First-principles data

pyrochlore In2Mn2O7, transition: Curie by r²SCAN+U fit to orders → mean-field Curie temperature by the fit to orders 191 K, magnon bandwidth by the fit to orders 44 meV, spin-wave stiffness by the fit to orders 72 meV Å²